Computed values

Calculations on the Y_Hf–Hᵢ complex in polar orthorhombic HfO₂ [No. 29] (charge +1, spin 1/2, about C1 symmetry, nucleus: Hf with 7 O at 2.03 to 2.31 Å, 4.53 Å from the atom with the most spin) with HSE (remark: the electron may be partly the host's own) yield an atomic spin population (Voronoi partitioning) of 0.002 electrons, a PAW-sphere p spin population of the atom of 0.001 electrons and a d-orbital spin population in the atom's PAW sphere of -0.001 electrons. Calculations on B on Si's site next to Mg on Si's site in 4H-SiC [P63mc] (4H polytype, charge -2, spin 1/2, on the quasi-cubic site of Si and the quasi-cubic site of Si, about C1 symmetry, nucleus: C with 1 B at 1.78 Å and 3 Si at 1.88 to 1.90 Å, 2.63 Å from the atom with the most spin) with r2SCAN on HSE06 geometries yield an atomic spin population (Voronoi partitioning) of 0.085 electrons. Calculations on the point defect Tc_Si in zinc blende Si₀.₅Ge₀.₅ (an ordered alloy, charge 0, spin 1/2, about D2d symmetry, nucleus: Si with 4 Ge at 2.40 to 2.41 Å, 3.93 Å from the atom with the most spin, mean of 4 alike) with DD-PBE0 on HSE06 geometries yield an atomic spin population (Voronoi partitioning) of 0.021 electrons. With r2SCAN on HSE06 geometries, we obtain for the point defect Cr_La in hexagonal La₂O₃ [No. 164] (charge +1, spin 1, about C3v symmetry, nucleus: Cr with 4 O at 1.77 to 1.82 Å, part of the defect and with the most spin) an atomic spin population (Voronoi partitioning) of 1.842 electrons. With DD-PBE0 on HSE06 geometries, we obtain for the Te_Si–V_Si complex in c-Si (charge 0, spin 1, about C3v symmetry, nucleus: Te with 3 Si at 2.60 Å, part of the defect, 3.53 Å from the atom with the most spin) (remark: the ground state is unsure) an atomic spin population (Voronoi partitioning) of 0.030 electrons. With HSE, we obtain for Pd on Ti's site in rutile TiO2 [P42/mnm] (charge -1, spin 1/2, about D2h symmetry, nucleus: Ti with 6 O at 1.88 to 2.01 Å, 2.91 Å from the atom with the most spin, mean of 2 alike) an atomic spin population (Voronoi partitioning) of 0.017 electrons and a d-orbital spin population in the atom's PAW sphere of 0.018 electrons. With PBEsol on HSE06 geometries, we obtain for the Ca_Ga–Mn_Ga complex in wurtzite GaN [No. 186] (charge 0, spin 3/2, about Cs symmetry, nucleus: Ga with 4 N at 1.92 to 1.97 Å, 3.23 Å from the atom with the most spin, mean of 2 alike) an atomic spin population (Voronoi partitioning) of 0.016 electrons. Calculations on the point defect P_Ga in zinc blende GaP [No. 216] (charge -1, spin 1/2, about C3v symmetry, nucleus: P with 1 P at 2.29 Å and 3 Ga at 2.35 to 2.36 Å, 2.29 Å from the atom with the most spin, mean of 3 alike) with HSE yield an atomic spin population (Voronoi partitioning) of 0.137 electrons, an integrated s spin density inside the atomic PAW sphere of 0.011 electrons, a PAW-sphere p spin population of the atom of 0.061 electrons and a d-orbital spin population in the atom's PAW sphere of 0.003 electrons. Calculations on the point defect Li_C in C [No. 227] (charge -2, spin 1/2, about C3v symmetry, nucleus: C with 4 C at 1.49 to 1.55 Å, 1.49 Å from the atom with the most spin, mean of 3 alike) with r2SCAN on HSE06 geometries yield an atomic spin population (Voronoi partitioning) of -0.003 electrons. Calculations on the In_Sn–Hᵢ complex in rutile SnO₂ [No. 136] (charge +1, spin 1/2, about C1 symmetry, nucleus: Sn with 6 O at 2.01 to 2.18 Å, 2.18 Å from the atom with the most spin) with DD-PBE0 on HSE06 geometries yield an atomic spin population (Voronoi partitioning) of -0.006 electrons. With DD-PBE0 on HSE06 geometries, we obtain for the point defect Sn_Y in cubic Y₂O₃ (charge 0, spin 1/2, on the Y site with 6 O at a mean 2.28 Å, about S6 symmetry, nucleus: Y with 6 O at 2.25 to 2.33 Å, 3.51 Å from the atom with the most spin, mean of 6 alike) (remark: this charge is never the stable one) an atomic spin population (Voronoi partitioning) of 0.007 electrons. Calculations on Bi on Si's site in Si2N2O [Cmc21] (charge -2, spin 1/2, about C1 symmetry, nucleus: Si with 1 O at 1.63 Å and 3 N at 1.64 to 1.79 Å, 2.95 Å from the atom with the most spin) with DD-PBE0 on HSE06 geometries (remark: this charge is never the stable one) yield an atomic spin population (Voronoi partitioning) of 0.007 electrons. Calculations on a vanadium-on-Si substitution in beta-Si₃N₄ [No. 176] (charge -1, spin 1, about Cs symmetry, nucleus: Si with 4 N at 1.68 to 1.74 Å, 3.07 Å from the atom with the most spin) with DD-PBE0 on HSE06 geometries yield an atomic spin population (Voronoi partitioning) of 0.006 electrons. With DD-PBE0 on HSE06 geometries, we obtain for the point defect Ga_P in ZB InP (charge +3, spin 1/2, about Cs symmetry, nucleus: In with 3 P at 2.51 to 2.56 Å and 1 Ga at 2.78 Å, 2.78 Å from the atom with the most spin, mean of 2 alike) (remark: this charge is never the stable one) an atomic spin population (Voronoi partitioning) of 0.130 electrons. With HSE, we obtain for the Ge_Si–Cuᵢ complex in α-quartz SiO₂ (charge 0, spin 1/2, about C1 symmetry, nucleus: Si with 4 O at 1.61 to 1.62 Å, 2.78 Å from the atom with the most spin) (remark: this charge is never the stable one) an atomic spin population (Voronoi partitioning) of 0.006 electrons, a PAW-sphere p spin population of the atom of 0.002 electrons and a d-orbital spin population in the atom's PAW sphere of 0.003 electrons. Calculations on the Ca_Ga–Sn_Ga complex in β-Ga₂O₃ (charge +1, spin 1/2, on the Ga site with 6 O at a mean 2.00 Å and the Ga site with 6 O at a mean 2.00 Å, about C1 symmetry, nucleus: Sn with 6 O at 2.02 to 2.10 Å, part of the defect, 5.03 Å from the atom with the most spin) with r2SCAN on HSE06 geometries yield an atomic spin population (Voronoi partitioning) of 0.000 electrons. Calculations on the Mg_Al–Zr_Al complex in 2H-AlN (charge -1, spin 1/2, about Cs symmetry, nucleus: Zr with 5 N at 1.99 to 2.73 Å, part of the defect and with the most spin) with PBEsol on HSE06 geometries yield an atomic spin population (Voronoi partitioning) of 0.539 electrons. Calculations on the N_O–V_O complex in zircon (ZrSiO₄) (charge +2, spin 1/2, about Cs symmetry, nucleus: Si with 3 O at 1.63 Å and 1 N at 1.77 Å, 1.77 Å from the atom with the most spin) with PBEsol on HSE06 geometries yield an atomic spin population (Voronoi partitioning) of 0.013 electrons. Calculations on B on Si's site next to P on Si's site in HfSiO4 [I41/amd] (charge -1, spin 1/2, about C1 symmetry, nucleus: P with 4 O at 1.60 to 1.68 Å, part of the defect and with the most spin) with DD-PBE0 on HSE06 geometries (remark: this charge is never the stable one) yield an atomic spin population (Voronoi partitioning) of 0.482 electrons. Calculations on the point defect Au_Ge in diamond-cubic Ge [No. 227] (at the measured lattice, charge -2, spin 1/2, about Cs symmetry, nucleus: Ge with 3 Ge at 2.41 to 2.46 Å and 1 Au at 2.42 Å, 3.89 Å from the atom with the most spin, mean of 2 alike) with PBEsol on HSE06 geometries (remark: not a gapped ground state in this method; sensitive to the k-mesh) yield an atomic spin population (Voronoi partitioning) of 0.033 electrons. Calculations on F on O's site next to W on Hf's site in HfZrO4 [Pc] (polar orthorhombic phase, Hf and Zr in alternate (001) planes, charge +1, spin 1, on the O site with 2 Hf and 1 Zr at a mean 2.11 Å, about C1 symmetry, nucleus: Hf with 7 O at 2.05 to 2.26 Å, 3.48 Å from the atom with the most spin) with HSE yield an atomic spin population (Voronoi partitioning) of 0.004 electrons and a d-orbital spin population in the atom's PAW sphere of 0.003 electrons. Calculations on the point defect Ag_Zr in baddeleyite (ZrO₂) (charge 0, spin 1/2, about C1 symmetry, nucleus: Ag with 4 O at 1.94 to 2.01 Å, part of the defect, 3.02 Å from the atom with the most spin) with HSE (remark: a lower, rearranged state exists) yield an atomic spin population (Voronoi partitioning) of 0.003 electrons and a d-orbital spin population in the atom's PAW sphere of 0.004 electrons.